Calculated properties

According to rev-vdW-DF2//r2SCAN+rVV10, GaMe3 adsorbed on α-cristobalite SiO2(101) with 2.4 OSiMe3 and 2.4 OH per nm² (coverage 0.61 per nm², intact) (remark: not checked against measurements; distant slab atoms move, so it may depend on the cell's size; one of several forms of this termination) has an adsorption energy (negative if bound) of -0.46 eV.
According to r2SCAN with semicore states, an O atom (bonded to 2 In and 2 Zn at 1.99 to 2.63 Å) in low-density a-InGaZnO$_4$ (ρ = 5.24 g/cm³) (quenched sample no. 7, free of defects) (remark: such values missed their lab check; a learned potential made the glass) has a quadrupole coupling C_Q of ¹⁷O of 2.09 MHz.